Compound; Symmetry; Case; Method; Remark; Result
Y3AgPd2Si2Ge; Amm2; uniaxially strained by +3% along [100]; r2SCAN; -; "lattice parameter a 4.273 angstrom; lattice parameter b 11.80 angstrom; c-axis length 6.951 angstrom; D_calc 6.788 g/cm³; mean distance to the closest neighbouring atom 2.708 angstrom; shortest Ag–X distance (X in the first shell) 2.718 angstrom"
In5GaAlN7; R3m; -1.5% uniaxial strain along [0001]; MS0; doubtful; hole effective mass mh* harmonically averaged over directions 0.648 m₀
Pt5S8Se2; P-3m1; +1% uniaxial strain along [1-100]; HSE06+D3; -; "lattice parameter a 3.588 angstrom; c-axis length 25.88 angstrom; D_calc 8.048 g/cm³; mean distance to the closest neighbouring atom 2.396 angstrom; shortest Pt–X distance (X in the first shell) 2.378 angstrom; maximum first-shell bond length around platinum 2.474 angstrom"
LiIr2CuO6; R3; -; mBEEF; -; ΔEf -0.9 eV/atom
MnCoPd2Ni2; P2/m; -; HSE06; -; net magnetic moment μ 1.5 μ_B/atom
TiNiFe2Ir2Al2; P-4m2; -; SevenNet-l3i5 (machine-learned potential); not the ground state; wavenumber of the lowest-lying optical phonon at the Brillouin zone centre (negative if imaginary) 84.60 cm^-1
CuCd2GaS4; Pmn21; -; r2SCAN; doubtful; extinction coefficient k at 589 nm 0.159
NiVO3; R-3; -; r2SCAN; -; mean atomic volume 10 Å^3/atom
Mn7In2O6; C2/m; -; r2SCAN; -; average nearest-neighbor distance at the 10-coordinate In site 3.021 angstrom
Au2ZnGa3; Pn-3m; -; HSE06; -; wavenumber of the lowest-lying optical phonon at the Brillouin zone centre (negative if imaginary) 53.70 cm^-1
Ag2HgGeSe2Te2; P1; -; PBEsol; -; energy relative to the ordered Fmm2 structure 37.20 meV atom⁻¹
LaInH6; R-3m; -; vdW-DF3-opt1; -; ΔEf 0.0 eV/atom